First-principles data

compound, space group, system, method, result
tetragonal ordered Sr₂.₅Ca₀.₅Cd₂, P4/mmm, -, mBEEF, density of states within about 0.2 eV of the Fermi energy 0.798 states/eV per atom
CrTe₂, -, freestanding sheet, r2SCAN meta-GGA, density of states within about 0.2 eV of the Fermi energy 0.425 states/eV per atom; spin polarization around the Fermi energy 48.36 %; largest local magnetic moment (spin contribution) 3.101 μ_B
rocksalt VN, -, 4 GPa, GW (G₀W₀@PBEsol), density of states within about 0.2 eV of the Fermi energy 0.839 states/eV per atom; Fermi velocity averaged over the Fermi surface 4.393 10⁵ m/s
hexagonal Y₆NiGe₂, P6̄2m, "under biaxial strain of +2% in the (101̄0) plane, other dimensions fixed", DFT (PBEsol), density of states within about 0.2 eV of the Fermi energy 1.444 states/eV per atom; strain energy Es 8.305 meV atom⁻¹; average in-plane stress (σxx + σyy)/2 (tensile > 0) 2.630 GPa
rock-salt InP, Fm-3m, -, DFT-LDA, density of states within about 0.2 eV of the Fermi energy 0.541 states/eV per atom; Fermi velocity averaged over the Fermi surface 7.669 10⁵ m/s
Ti3SiC4, P-6m2, -, r²SCAN+rVV10, density of states within about 0.2 eV of the Fermi energy 0.144 states/eV per atom
monoclinic SiC, P2₁/m, 2.5 GPa, DFT-LDA, density of states within about 0.2 eV of the Fermi energy 0.143 states/eV per atom
tetragonal VMo₂, I4/mmm, -, SCAN, density of states within about 0.2 eV of the Fermi energy 0.496 states/eV per atom; Fermi velocity averaged over the Fermi surface 6.760 10⁵ m/s
rhombohedral Fe₂Sb₃, R3̄c, "(0001) biaxial strain, ε = -1.5%", rVV10, density of states within about 0.2 eV of the Fermi energy 0.774 states/eV per atom; spin polarization around the Fermi energy -12.67 %; largest local magnetic moment (spin contribution) 0.756 μ_B
tetragonal La₂CoPtC, P4/mmm, with the lattice vectors of La₂CoAuC, DFT (PBEsol), density of states within about 0.2 eV of the Fermi energy 0.527 states/eV per atom; isotropic shear modulus μ (Hill approximation) 36.17 GPa; Hill Young's modulus EH 96.65 GPa; single-crystal elastic constant C11 164.7 GPa; single-crystal elastic constant C12 66.39 GPa; single-crystal elastic constant C13 36.36 GPa
tetragonal BaCu₂InS₄, I4̄2m, -, AM05, density of states within about 0.2 eV of the Fermi energy 0.420 states/eV per atom
tetragonal Fe₅Co₂Ni, I4/mmm, "under biaxial strain of +2% in the (001) plane, other dimensions fixed", BEEF-vdW, density of states within about 0.2 eV of the Fermi energy 0.840 states/eV per atom; spin polarization around the Fermi energy -63.98 %; largest local magnetic moment (spin contribution) 2.761 μ_B